Within G0W0 from r2SCAN, before the exciton, monoclinic K₂Ti₃O₇ (potassium titanium oxide) (P2₁/m) is found to have a calculated G0W0 band gap without excitonic effects of 5.17 eV.
Within G0W0 from r2SCAN, before the exciton, hexagonal Mg₂Ge₃O₈ (P6₃mc) is found to have a calculated G0W0 band gap without excitonic effects of 5.84 eV.
trigonal SrCd₂Cl₆ (strontium cadmium chloride) (P-31m) was studied in G0W0 from r2SCAN, before the exciton, where its calculated G0W0 band gap without excitonic effects equals 6.52 eV.
monoclinic Na₅Hf₂F₁₃ (sodium hafnium fluoride) (C2/m) was studied in G0W0 from r2SCAN, before the exciton, where its calculated G0W0 band gap without excitonic effects equals 11.50 eV.
Within G0W0 from r2SCAN, before the exciton, wolframite InTaO₄ (P2/c) is found to have a calculated G0W0 band gap without excitonic effects of 5.72 eV.
Within G0W0 from r2SCAN, before the exciton, orthorhombic Ga₂MoO₆ (gallium molybdenum oxide) (Pbcn) is found to have a calculated G0W0 band gap without excitonic effects of 3.27 eV.
Within G0W0 from r2SCAN, before the exciton, Mg26HgSe27 (Fm-3m) is found to have a calculated G0W0 band gap without excitonic effects of 2.71 eV.
Within G0W0 from r2SCAN, before the exciton, tetragonal ErZnAsO (P4/nmm) (remark: 4f levels left out) is found to have a calculated G0W0 band gap without excitonic effects of 2.08 eV.